Compound & Space group & Theory & Magnetization M [Bohr magnetons per atom] \\
\hline
HfNbB$_4$ & Immm & r2SCAN meta-GGA & 0.00 \\
TcP & P-6m2 & DFT (PBEsol) & 0.00 \\
Mg$_3$Ir$_2$H$_3$ & P3m1 & r2SCAN meta-GGA & 0.00 \\
MgSnP$_2$ & I-42d & r2SCAN meta-GGA & 0.00 \\
YBi(PO4)2 & I-4m2 & r2SCAN meta-GGA & 0.00 \\
LaPt2Zn2 & I4/mmm & DFT (PBEsol) & 0.00 \\
ordered As$_2$Te$_{1.5}$S$_{1.5}$ & Pc & r2SCAN+rVV10 & 0.00 \\
NH4BI4 & I41/a & r2SCAN meta-GGA & 0.00 \\
K$_2$CaZrO$_4$ & C2/m & r2SCAN meta-GGA & 0.00 \\
BaZnSi$_2$O$_6$ & Pmmm & r2SCAN meta-GGA & 0.00 \\
CaBeAl$_2$B & I4mm & r2SCAN meta-GGA & 0.00 \\
ScHfZr$_2$ & P-6m2 & DFT (PBE) & 0.00 \\
MgNiPdSn & F-43m & r2SCAN meta-GGA & 0.00 \\
K$_2$In$_2$Al$_3$F$_{13}$ & P2/m & r2SCAN+rVV10 & 0.00 \\
Li3Au & P63/mmc & r2SCAN meta-GGA & 0.00 \\
YNi$_4$In & F-43m & r2SCAN meta-GGA & 0.00 \\
LaGaSb2 & C2221 & r2SCAN meta-GGA & 0.00 \\
BaAg$_6$O$_8$Cl & Fm-3m & r2SCAN meta-GGA & 0.00 \\
Cs2AgNbS4 & Fddd & r2SCAN+rVV10 & 0.00 \\
kesterite Cu2ZnGeS4 & I-4 & r2SCAN meta-GGA & 0.00 \\
Ba2LaAg5S6 & C2/m & r2SCAN meta-GGA & 0.00 \\
Na24BeTe7F12 & Amm2 & r2SCAN meta-GGA & 0.00 \\
Mg$_3$Hg$_2$Sn & Pmma & DFT (PBEsol) & 0.00 \\
SrIn$_6$ & P4/nbm & r2SCAN meta-GGA & 0.00 \\